DFT results

crystal; case; functional; result
intermediate in the aqueous cleavage of the B-O bond of B(OH)2-OB(OH)2 (a cluster model of B2O3) by water (helped by H3PO4); "3 further explicit waters, etchant at 1 mol/L, associative path; at this point: adduct"; ωB97M-V/SMD//B3LYP-D4; "B-O Wiberg bond order (bond to the leaving group) 0.72; partial charge on the central B from IAO population analysis 0.91 e; IAO charge q(O) of the leaving atom -0.72 e"
first transition state in the aqueous cleavage of the B-O bond of B(OH)F-OSi(OH)3 (a cluster model of borosilicate glass) by water (helped by H3PO4); "3 further explicit waters, etchant at 1 mol/L, associative path; at this point: B-O forms"; ωB97M-V/SMD//B3LYP-D4; "B-O Wiberg bond order (bond to the leaving group) 0.92; partial charge on the central B from IAO population analysis 0.99 e; IAO charge q(O) of the leaving atom -0.88 e; Wiberg bond index of the forming B–O bond 0.28"
third transition state in the aqueous cleavage of the B-O bond of B(OH)2-OSi(OH)3 (a cluster model of borosilicate glass) by acetic acid; "3 further explicit waters, etchant at 1 mol/L, associative path; at this point: B-O breaks"; ωB97M-V/SMD//B3LYP-D4; "B-O Wiberg bond order (bond to the leaving group) 0.30; partial charge on the central B from IAO population analysis 0.93 e; IAO charge q(O) of the leaving atom -0.84 e"
second transition structure along the aqueous pathway for H3PO4-facilitated B–O scission by water in B2O3 modeled as a B(OH)2-OB(OH)2 cluster; "3 further explicit waters, etchant at 1 mol/L, associative path; at this point: B-O breaks and 2 H transfers"; ωB97M-V/SMD//B3LYP-D4; "B-O Wiberg bond order (bond to the leaving group) 0.57; partial charge on the central B from IAO population analysis 0.91 e; IAO charge q(O) of the leaving atom -0.69 e"
first intermediate in the aqueous cleavage of the B-O bond of B(OH)F-OSi(OH)3 (a cluster model of borosilicate glass) by HF with H3O⁺; "3 further explicit waters, etchant at 1 mol/L, its parts already together, associative path; at this point: adduct"; ωB97M-V/SMD//B3LYP-D4; "B-O Wiberg bond order (bond to the leaving group) 0.79; partial charge on the central B from IAO population analysis 1.02 e; IAO charge q(O) of the leaving atom -0.90 e"
third transition state in the aqueous cleavage of the B-O bond of B(OH)2-OSi(OH)3 (a cluster model of borosilicate glass) by water (helped by NH4⁺); "3 further explicit waters, etchant at 1 mol/L, associative path; at this point: B-O breaks and H transfer"; ωB97M-V/SMD//B3LYP-D4; "B-O Wiberg bond order (bond to the leaving group) 0.55; partial charge on the central B from IAO population analysis 0.89 e; IAO charge q(O) of the leaving atom -0.85 e"
third transition state in the aqueous cleavage of the B-O bond of B(OH)2-OH by H2O2 (keeping its O-O bond); "3 further explicit waters, etchant at 1 mol/L, associative path; at this point: B-O breaks"; ωB97M-V/SMD//B3LYP-D4; "B-O Wiberg bond order (bond to the leaving group) 0.30; partial charge on the central B from IAO population analysis 0.92 e; IAO charge q(O) of the leaving atom -0.69 e"
intermediate in the aqueous cleavage of the B-O bond of B(OH)2-OSi(OH)3 (a cluster model of borosilicate glass) by water (helped by HF); "3 further explicit waters, etchant at 1 mol/L, associative path; at this point: adduct"; ωB97M-V/SMD//B3LYP-D4; "B-O Wiberg bond order (bond to the leaving group) 0.81; partial charge on the central B from IAO population analysis 0.91 e; IAO charge q(O) of the leaving atom -0.90 e"
first transition state in the aqueous cleavage of the B-O bond of BF2-OSi(OH)3 (a cluster model of borosilicate glass) by acid hydrolysis with H3O⁺; "3 further explicit waters, etchant at 1 mol/L, associative path; at this point: B-O forms and H transfer"; ωB97M-V/SMD//B3LYP-D4; "B-O Wiberg bond order (bond to the leaving group) 1.02; partial charge on the central B from IAO population analysis 1.16 e; IAO charge q(O) of the leaving atom -0.87 e"
first transition state for B–O bond cleavage in B(OH)2-OB(OH)2 (B2O3 cluster model) by HF in water; "3 further explicit waters, etchant at 1 mol/L, associative path; at this point: B-F forms and H transfer"; ωB97M-V/SMD//B3LYP-D4; "B-O Wiberg bond order (bond to the leaving group) 0.86; partial charge on the central B from IAO population analysis 0.94 e; IAO charge q(O) of the leaving atom -0.73 e; Wiberg bond index of the forming B–F bond 0.24"
first transition state in the aqueous cleavage of the B-O bond of B(OH)2-OSi(OH)3 (a cluster model of borosilicate glass) by HF with acetic acid; "3 further explicit waters, etchant at 1 mol/L, its parts already together, associative path; at this point: B-F forms"; ωB97M-V/SMD//B3LYP-D4; "B-O Wiberg bond order (bond to the leaving group) 0.87; partial charge on the central B from IAO population analysis 0.92 e; IAO charge q(O) of the leaving atom -0.89 e; Wiberg bond index of the forming B–F bond 0.28"
first transition state in the aqueous cleavage of the B-O bond of B(OH)2-OPO(OH)2 (a cluster model of borophosphosilicate glass) by HF; "3 further explicit waters, etchant at 1 mol/L, associative path; at this point: B-F forms and H transfer"; ωB97M-V/SMD//B3LYP-D4; "B-O Wiberg bond order (bond to the leaving group) 0.82; partial charge on the central B from IAO population analysis 0.95 e; IAO charge q(O) of the leaving atom -0.84 e; Wiberg bond index of the forming B–F bond 0.23"